Computed values

- AuNiBi [F-43m]: AM05 density of states within about 0.4 eV of the Fermi energy 0.510 states/eV per atom